First-principles data

Chevrel-phase Mo6NaSe8, neutral Mo vacancy, 30-atom supercell, referenced to the pure elements by r2SCAN+D3(BJ)-ATM (remark: doubtful: it includes the strain energy of another functional's geometry) -> formation energy 2.60 eV
ordered Cd0.5Hg0.25Zn0.25Te (P1) by GW (G0W0@PBEsol) -> calculated band gap 0.88 eV
GaPd2MgSr (I-4m2), neutral Pd vacancy, 25 atoms/cell by PBEsol -> density of states within about 0.4 eV of the Fermi level 0.472 states/eV per atom
BiSr3S4 (I4/mmm), neutral S vacancy (next to 1 Bi and 5 Sr), 32-atom supercell, referenced to the pure elements by PBEsol (remark: doubtful) -> formation energy 2.78 eV
tetragonal perovskite TiPbO3, substitutional Si impurity at the Pb site, on 1 of 8 sublattice sites by HSE06 (remark: doubtful) -> calculated widest gap near the Fermi level 1.668 eV
InBr2 (Pnna) by HSE06 -> volume 38.6 Å³/atom
InAuSb (F-43m) by r2SCAN+SOC -> density of states within about 0.2 eV of the Fermi level 0.513 states/eV per atom, mean Fermi velocity 8.044 10⁵ m/s
TiInAgS3, film, in (010) orientation,, around 8 Å in thickness, indices relative to the ordered structure's axes by HSE06 -> work function 4.16 eV
ordered W0.8Mo0.2S1.4Se0.6 (Cm), two-dimensional (2D) nanosheet, 2 monolayers by HSEsol+SOC -> calculated band gap 1.71 eV
Al3GaN3As (11-20) surface (P3m1), 4.9-Å-thick slab by HSE06 -> calculated band gap 1.61 eV
PdZr2Se6 (C2/m) by BEEF-vdW -> calculated band gap 0.00 eV
ZnPbSeTe (P3m1), two-dimensional (2D) nanosheet, 2 monolayers by SOGGA (remark: doubtful) -> electron affinity 4.82 eV
FeSeS (P2_1/c), neutral Se-on-S antisite, 24-atom supercell, referenced to the pure elements by r2SCAN -> formation energy 0.48 eV
Au2CuSn4 (C2/m), neutral Cu-on-Sn antisite (5-fold site), 28-atom cell by r2SCAN+SOC -> density of states within about 0.4 eV of the Fermi level 0.375 states/eV per atom
TiRuCoAl (F-43m), (110) surface, 10.4 Å film by PBEsol -> surface energy 2.75 J/m2
Al3Au2NiZrSc2, film, in (010) orientation,, ~12 Å thick ({10-10} of the parent hexagonal lattice), outermost Au replaced by Hg by HSE12s -> work function 3.81 eV
Hf2ZrCoCu2Al3 (Amm2), (110) surface, 7.5 Å film by r2SCAN+rVV10 (remark: doubtful: it includes the strain energy of another functional's geometry) -> surface energy 2.64 J/m2
Ga3V5 (I-4m2), neutral H interstitial, V-rich case, periodic cell with 32 atoms by HSE06 (remark: doubtful: it includes the strain energy of another functional's geometry) -> formation energy 0.30 eV
CoPtGe (P3m1), neutral Co vacancy (4-fold site), 36 atoms/cell by PBEsol -> mean outward shift of the defect site's first shell of neighbours -0.118 Å, largest shift of a host atom 0.327 Å
ordered Sr0.25Ca0.75Cu (P3m1), substitutional Mg impurity at the Ca site (site 3 of 3), on 1 of 12 sublattice sites by r2SCAN+D3(BJ)-ATM -> substitution energy 0.58 eV
Hf6Sc9As2N10 (Cm), well-separated dopants by r2SCAN+SOC (remark: doubtful: it includes the strain energy of another functional's geometry) -> interaction energy of the pair (negative for attraction) -0.575 eV
NbAgCs2Se4 (C2/c), substitutional I impurity at the Se site, on 1 of 16 sublattice sites by r2SCAN -> calculated widest gap near the Fermi level 1.517 eV, calculated gap between filled and empty levels 0.423 eV
CuPt2Y (P4/mmm), neutral Cu-on-Y antisite, 32 atoms/cell by PBEsol -> density of states within about 0.4 eV of the Fermi level 0.218 states/eV per atom
AlAg2 (001) surface (P4/nmm), 12.0-Å-thick slab by HSE06 -> calculated band gap 0.00 eV
Ti4RuAlN2 (P-6m2), (11-20) surface, 4.4 Å film by HSE06 -> work function 3.64 eV
K2CdGeSe4 (I-4), (100) surface, 7.5 Å film by r2SCAN -> calculated smallest direct gap 1.934 eV
CaPt2In (P63/mmc), (10-10) surface, 7.9 Å film by r2SCAN -> work function 3.61 eV
Ga2HgSe2 (010) surface (C2/m), 9.3-Å-thick slab by HSE06 -> ionization potential 5.22 eV
WCo5 (P-62m), (10-10) surface, 15.1 Å film by EAM (force field) -> surface energy 2.06 J/m2
NbRuO4 (110) surface (I4_1md), 4.8-Å-thick slab by r2SCAN -> magnetic moment 0.17 μB/atom
Al2Sc3YN6 (Cm) by HSE06 -> shear modulus (Hill average) 137.1 GPa, Young's modulus (Hill average) 338.1 GPa, energy of mixing from Sc2AlN3 and Y2AlN3 in the C2/m structure 30.27 meV/atom, Poisson's ratio (Hill average) 0.233, longitudinal speed of sound in a polycrystal 9.252 km/s, transverse speed of sound in a polycrystal 5.457 km/s
palmierite-type Nb2Ba3O8, substitutional S impurity at the O site (5-fold site), x_S = 12.5% by HSE06 -> lattice constant a 6.598 Å, lattice constant c 21.03 Å, mean distance from the doped site to its nearest neighbour 2.328 Å, change in volume per atom 11.27 %